Calculated properties

compound, system, method, remark, calculated mean energy of the third-lowest majority-spin V d level in the gap (above the valence band edge) [eV], calculated bottom of the third-lowest majority-spin V d level in the gap (above the valence band edge) [eV], calculated top of the third-lowest majority-spin V d level in the gap (above the valence band edge) [eV], filling of the third-lowest majority-spin V d level in the gap [%], share on V of the third-lowest majority-spin V d level in the gap [%]
"V-substituted β-Ga2O3 (C2/m, V on Ga sites, V/(V+Ga) = 4.17 at.%, 1.6×10²¹ cm⁻³)", "uncharged dopants in a regular array, each next to 6 oxygen atoms, r2SCAN lattice as before doping, mirror-only site symmetry, SOC ignored", TASK on r2SCAN geometries, not checked against measurements, 3.51, 3.49, 3.52, 0.0, 89